When the aqueous cleavage of the W-O bond of WO2(OH)-OWO2OH (a cluster model of WO3) by acid hydrolysis with H3O⁺ (1 further explicit water, etchant at 1 mol/L, hydrolysis) is calculated with ωB97M-V/SMD//B3LYP-D4 (remark: this method missed its lab check; includes the metal's uptake of water; the metal may hold too few waters; with so few waters the separated reactants lie too high, so the etchant seems too reactive; forms with a further bridge, which can be much lower, were left out), the ΔEel(separated reactants → reactant complex) is -68.3 kJ/mol, the electronic activation energy ΔE‡ for breaking the W–O bond, referenced to infinitely separated reactants is -25.0 kJ/mol and the electronic energy of the product complex relative to the isolated reactants is -15.8 kJ/mol.
We ran r2SCAN+rVV10 on a van der Waals bilayer of MoSSe in AbA BcB registry with the S sides of its two S-Mo-Se layers facing each other (at -2% biaxial strain, sites lettered from the bottom, anions in capitals) (remark: not checked against measurements) and found that its areal density of electrons transferred from the bottom to the top layer is 1.89 ×10¹² cm⁻².
When the product complex of the gas-phase abstraction Ti(N(CH3)2)2Cl2 + O → Ti(CH3NCH2)(N(CH3)2)Cl2 + OH (triplet) is calculated with ωB97X-D3(BJ), the entropy relative to the separated reactants at 298 K and 1 bar is -100.1 J/(mol K), the titanium–oxygen interatomic distance for the additional bond joining the reactants is 1.82 Å, the Ti-O Mayer bond order (extra bond between the reactants) is 1.04, the sum of Hirshfeld atomic charges Σq over the fragment from reactant 1 is 0.38 e and the integrated spin density on the atoms of reactant 1 is 2.00.
We ran PBEsol ΔSCF on r2SCAN+rVV10 geometries on a surface Mo atom (bonded to 10 Mo, and to 2 O of the adsorbate; 0.2 Å above the adsorbate-free surface's top heavy atom) beside intact adsorbed Ru(acac)3 on uncovered (110) face of molybdenum (coverage 0.65 per nm²) (remark: its lab check passed, but had no case like this; partly dissociated, with a bond stretched by over 18%; at best metastable, as a reacted form is lower) and found that its Mo 3d5/2 binding energy (referenced to the Fermi level, calibrated to one measured line) is 228.00 eV and its Mo 3d5/2 core-level shift with respect to the substrate line is 0.10 eV.
We ran optB86b-vdW on r2SCAN geometries on Cr interstitial migration in Ti in P63/mmc, No. 194 (remark: not checked against measurements; a lower path may be missing; activation energies built on it missed their lab check) and found that its migration energy along [001] is 0.15 eV.
When the protolysis of Al(CH3CH(CH3)O)(CH3)(NH2) by NH3 in the gas phase, giving Al(CH3CH(CH3)O)(NH2)2 and CH4 is calculated with PW6B95-D3(BJ)//ωB97X-D3(BJ), the ΔH_rxn at 298 K is -83.7 kJ/mol.
When the reaction H(g) + SiH3* → SiH2* + H2(g) (abstraction by a radical) at a surface Si atom on otherwise H-covered 3C-SiC(001)-2×1 (a neighbouring Si bears H, 1.52 nm² cell) is calculated with rev-vdW-DF2//r2SCAN+rVV10 (remark: not checked against measurements), the reaction energy from separated reactants to separated products is -0.94 eV, the energy of reaction from isolated reactants to adsorbed products, before any product desorbs is -0.98 eV and the E_des of the gaseous product is 0.04 eV.
We ran HSE06 on N on O's site near the interface of amorphous Al2O3 on amorphous InGaZn4O7 (2.2 Å into the amorphous InGaZn4O7 from interface 1, at a site bonded to 4 Zn, Fermi level at the VBM of amorphous InGaZn4O7, against N2 molecules and O2 molecules) (remark: one site in one model; not checked against measurements) and found that its defect formation energy E_f for q = +1 is 4.03 eV, its defect formation energy E_f for q = 0 is 4.71 eV and its defect formation energy E_f for q = -1 is 6.47 eV.
We ran r2SCAN on HSE06 geometries on Ca on Al's site next to interstitial H in wurtzite AlN in P63mc (charge +1, spin 1/2, about C1 symmetry, nucleus: Al with 4 N at 1.85 to 1.94 Å, 1.94 Å from the atom with the most spin) (remark: the isotropic part lacks core polarization) and found that its ²⁷Al isotropic hyperfine coupling constant is -21.8 MHz and its b(²⁷Al) = (A∥ − A_iso)/2 is 0.82 MHz.
We ran PBEsol on the band of the antisymmetric Hf-Cl stretch of Cl bonded to Hf (mixed with the skeletal bend at Si bonded to four O; 2 modes per cell) at the reacting site after the step Si-O-H* + HfCl4 → Si-O-HfCl3* + HCl (earlier: SiCl4 binds at O-H and loses Cl as HCl, then H2O replaces the grafted group's Cl with OH, releasing HCl (three times)) on Q³ α-cristobalite SiO2(101) surface (4.9 SiOH nm⁻²) (1.6 nm² cell) (remark: not checked against measurements; the product may have lower forms; less sure, as it couples to atoms that were held) and found that its surface-normal component of the infrared intensity per cell is 6.3 km/mol.
When an O atom (bonded to 4 Zn; to 1 In and 3 Zn without the defect; 2.93 Å from the defect) at an O vacancy with one H 4.0 Å away (charge -1; as H on metal; the missing O was bonded to 4 Zn; the metals nearest to the vacant site are In at 1.9 Å, Zn at 2.0 Å, Zn at 2.0 Å, Zn at 2.0 Å and In at 3.2 Å) in amorphous indium-zinc oxide (1:5 In:Zn) is calculated with r2SCAN (remark: not checked against measurements; a learned potential made the glass; it may ionize in a larger cell; metals trap two of the electrons, and in HSE06 such forms are almost never as stable as charge +1; without the cell's charged background, about 0.2 eV higher per unit of positive charge; with the core hole its sign may differ), the initial-state O 1s core-level binding energy shift relative to the O average in the defect-free film is 0.06 eV and the ΔEB(O 1s, initial state) with respect to the same site in the defect-free cell is 0.07 eV.
When the reaction of Rh(CH2CHCH2)(CO)2 with PH3 to form Rh(PH2)(CO)2 and CH3CHCH2 in the gas phase is calculated with PW6B95-D3(BJ)//ωB97X-D3(BJ) (remark: the same calculation in ωB97M-V missed its lab check on activation energies), the 298 K enthalpy of the transition structure for elementary step 2 of 2 on the singlet PES relative to infinitely separated reactants is 91.1 kJ/mol.